Simulation summary

| compound | space group | case | theory | remark | result |
|---|---|---|---|---|---|
| AgZnAsO4 | I-4 | +0.75% biaxial strain in the (001) plane | HSE06+BSE | - | binding energy of the lowest zero-momentum exciton 0.616 eV; energy of the first bright exciton 2.744 eV; refractive index at 589 nm including excitonic effects 1.946 |
| scheelite scandium vanadate | - | - | HSE06+BSE | - | binding energy of the lowest zero-momentum exciton 0.791 eV; energy of the first bright exciton 3.474 eV; refractive index at 589 nm including excitonic effects 2.427 |
| tetragonal K₂CsNbO₄ | I4̄, tetragonal | - | HSE06+BSE | - | binding energy of the lowest zero-momentum exciton 1.137 eV; energy of the first bright exciton 4.143 eV; refractive index at 589 nm including excitonic effects 1.729 |
| rhombohedral KCa₂InCl₆ | R3, rhombohedral | - | HSE06+BSE | - | binding energy of the lowest zero-momentum exciton 0.770 eV; energy of the first bright exciton 3.915 eV; refractive index at 589 nm including excitonic effects 1.974 |
| monoclinic RbClF₂ | C2/m, monoclinic | - | HSE06+BSE | - | binding energy of the lowest zero-momentum exciton 4.910 eV |
| orthorhombic Si₂CN₄ | Aea2, orthorhombic | -0.5% biaxial strain in the (001) plane | HSE06+BSE | - | binding energy of the lowest zero-momentum exciton 1.411 eV; refractive index at 589 nm including excitonic effects 1.880 |
| rhombohedral LaH₂Br | R3̄m, rhombohedral | at 4.5 GPa | HSE06+BSE | doubtful | binding energy of the lowest zero-momentum exciton 0.476 eV; energy of the first bright exciton 3.290 eV; refractive index at 589 nm including excitonic effects 2.417 |
| trigonal TiAsPO₆F₂ | P3m1, trigonal | - | HSE06+BSE | - | binding energy of the lowest zero-momentum exciton 1.303 eV; energy of the first bright exciton 3.481 eV; refractive index at 589 nm including excitonic effects 1.873 |
| rhombohedral Ba₂MgN₆C₆O₆ | R3̄, rhombohedral | - | HSE06+BSE | - | binding energy of the lowest zero-momentum exciton 1.560 eV; energy of the first bright exciton 4.366 eV; refractive index at 589 nm including excitonic effects 1.959 |
| rhombohedral RbZn₂BO₃Cl₂ | R32, rhombohedral | at 1.5 GPa | HSE06+BSE | - | binding energy of the lowest zero-momentum exciton 1.040 eV; energy of the first bright exciton 5.031 eV; refractive index at 589 nm including excitonic effects 1.691 |
| trigonal KMgAsCl₆ | P312, trigonal | - | HSE06+BSE | - | binding energy of the lowest zero-momentum exciton 1.099 eV; energy of the first bright exciton 3.418 eV; refractive index at 589 nm including excitonic effects 2.085 |
| MgHgO2 | R-3m | - | HSE06+BSE | - | binding energy of the lowest zero-momentum exciton 0.694 eV; refractive index at 589 nm including excitonic effects 2.398 |